Calculated properties

* Ag4Cu (space group I4/m), (100) surface, 9.5 Å film: vdW-DF-C09 work function 4.06 eV